DFT results

Compound	System	Method	Remark	Result
oxygen vacancy near the a-Al2O3/a-In3GaZn2O8 interface	d_int = 5.2 Å (in a-Al2O3, from interface #1)	TASK	one site in one model; one charge is only metastable; a nearby site is lower; a lower state of another sort isn't counted; a lower structure may be missing; the same calculation in HSE06 missed its lab check	thermodynamic charge-state transition energy (+2/+1) measured from the valence band top of amorphous In3GaZn2O8 3.00 eV; thermodynamic charge-state transition energy (+2/0) measured from the valence band top of amorphous In3GaZn2O8 2.81 eV
O vacancy with added N near the amorphous HfO2/amorphous In3GaZn2O8 interface	d_int = 0.1 Å (in a-HfO2, from interface #1)	r²SCAN	one site in one model; a metastable level in HSE06; includes a wider rearrangement of the stack; the same calculation in HSE06 missed its lab check	thermodynamic charge-state transition energy (+4/+3) measured from the valence band top of amorphous In3GaZn2O8 0.80 eV; thermodynamic charge-state transition energy (+3/+2) measured from the valence band top of amorphous In3GaZn2O8 0.86 eV